First-principles data

α-cristobalite SiO2(101) with 4.9 single silanols per nm², gain peak (mostly the O-H stretch of hydrogen-bonded OH bonded to Si; the lower in wavenumber of 2 such) in the infrared difference spectrum (after less before, reacting groups only, field normal to the surface, 20 cm-1 line width) of the step Ru(chd)(CO)3 → Ru(chd)(CO)2* + CO (chd = 1,3-cyclohexadiene), 1.6 nm² cell | r2SCAN+rVV10 (remark: such values missed their lab check in r2SCAN+rVV10; the product may have lower forms) | harmonic wavenumber: 3682 cm-1